First-principles data

We ran r2SCAN on Rb2Sr2GeNb2O10 (P4/mmm, #123) and found that its density is 5.38 g/cm³, its energy above competing phases is 30 meV/atom and its cohesive energy is 5.69 eV/atom.
We ran r2SCAN on LiY2SbO6 (P21/c, #14) and found that its net magnetic moment is 0.0 μB per atom.
We ran r²SCAN+rVV10 on the (010) ScClF2 surface (Cmcm, #63) and found that its semilocal ionisation energy is 8.52 eV and its semilocal electron affinity is 3.87 eV.
We ran r²SCAN+U on V2Mo3O12 (P1) and found that its density is 3.29 g/cm³.
We ran r2SCAN on a (100)-oriented surface of BaMg2Al2N4 (barium magnesium aluminum nitride) (P4/m, #83) and found that its surface energy is 1.3 J/m².
When CsAlSe2 (cesium aluminum selenide) (C2/c, #15) is calculated with r2SCAN, the volume is 35 Å³ per atom.
We ran r2SCAN on MoCrAl3Si (molybdenum chromium aluminum silicide) (C2, #5) and found that its mean linear thermal expansion at 300 K in the full quasi-harmonic approximation by r2SCAN is 11.2 10⁻⁶/K and its share of the positive part of the expansion at 300 K that modes with a negative Grüneisen parameter cancel, by r2SCAN is 0.00 %.
When lithium dimolybdate (Cmc21, #36) is calculated with r²SCAN+rVV10, the volume is 11 Å³ per atom.
When the Ir-Cu-Zn compound IrCu2Zn5 (P4/mmm, #123) is calculated with r2SCAN, the net magnetic moment is 0.0 μB per atom.
We ran r2SCAN on Yb2Si5N8 (Cc, #9) and found that its volume is 12 Å³ per atom.
We ran r2SCAN on Y4BiSb3 (Pm-3m) and found that its formation energy is -1.3 eV per atom.
We ran r²SCANh on Ge6Si6PS26 (P1, #1) and found that its volume is 23 Å³ per atom.